Computed values

* HfNbO8Ta2 [Imm2, no. 44]: r²SCAN a 6.804 Å, unit cell dimension b 6.939 Å, c lattice constant 6.088 Å, volumetric mass density 8.796 g cm⁻³, mean nearest-neighbour distance 2.014 Å, minimum first-shell coordination distance d_min of Nb 2.014 Å
* AgAu4In [P-6m2, no. 187]: GGA-PBE volume per atom 18.9 Å³/atom
* wurtzite Si0.5Ge0.5: GFN1-xTB (tight binding) G_H 37.97 GPa, Young's modulus (Voigt–Reuss–Hill average) 97.61 GPa, total energy with respect to the Cm structure 29.95 meV/atom
* In2GaP3 [P3m1], -0.75% uniaxial strain along [0001]: GGA-PBEsol volume per atom 23.5 Å³/atom
* ordered Zr0.5Ti0.5Si2 [F222, no. 22], shear strain of +3.38% between the [010] and [100] directions: GGA-PBE mean nearest-neighbour distance 2.605 Å, minimum first-shell coordination distance d_min of Zr 2.649 Å, maximum first-shell bond length around zirconium 2.893 Å
* CdCl2 [P-3m1, no. 164]: LDA theoretical band gap E_g 3.49 eV; vs expt.: CdCl2 (phase not stated): band gap = 6.7 eV (35 K, approximate, onset of interband transition above exciton peak, reflectance)
* PdAg7 [Pmm2]: GGA-PBE (remark: doubtful: it includes the strain energy of another functional's geometry) heat of formation 0.01 eV/atom
* anatase (O2Ti), +2% (001) biaxial strain, out-of-plane dimension fixed: GGA-PBE theoretical band gap E_g 1.96 eV; vs expt.: unstrained O2Ti (anatase, I41/amd): band gap = 3.23 eV